Calculated properties

Li2VO2N (Cmc21, no. 36)
functional: r2SCAN+rVV10
net magnetic moment μ: 0.00 μB per atom